Computed values

Ti2Fe3Pt4 in C2/m, (001) surface, 23.0 Å film by BEEF-vdW (remark: doubtful: it includes the strain energy of another functional's geometry) → γ_surf 2.17 J m⁻²